Calculated properties

r²SCAN+rVV10 run on KGaH4P4O14 [P-1] finished: atomic volume = 11 Å³/atom